DFT results

Formula  Case  Theory  Remark  Result
Ti-substituted Pca2₁ ZrO₂, 18.8% of cation sites  zero stress, single Zr₂₆Ti₆O₆₄ SQS, lowest-energy unconstrained switching path found, 32 f.u. reversed  HSE06 on r²SCAN+rVV10 geometries  not checked against measurements; the saddle is unconfirmed; may be too low  switching barrier 8.8 meV per formula unit
wurtzite Ga0.75Sc0.25N with La on 12.5% of the cation sites  stress-free, one quasi-random Ga30Sc12La6N48 cell, uniform polarization reversal through the layered hexagonal structure  r2SCAN  not checked against measurements  switching barrier 238.5 meV per formula unit; energy of the reversed state relative to the start, with the dopants left in place 5.5 meV per formula unit; spontaneous polarization (half the charge switched along c) 108.4 μC/cm²
wz-GaN:Zn,Ta with 8.33% Zn and 4.17% Ta as percentages of all cation sites  zero stress, single Ga₄₂Zn₄Ta₂N₄₈ SQS, lowest-energy unconstrained switching path found, 48 f.u. reversed  r2SCAN  not checked against measurements  switching barrier 108.2 meV per formula unit
polar orthorhombic (Pca21) HfO2 with Ca on 6.25% of the cation sites and compensating vacancies on 3.12% of the O sites  stress-free, one quasi-random Hf30Ca2O62 cell, lowest unconstrained path found for polarization reversal in 32 formula units  r²SCAN+rVV10  not checked against measurements  switching barrier 26.6 meV per formula unit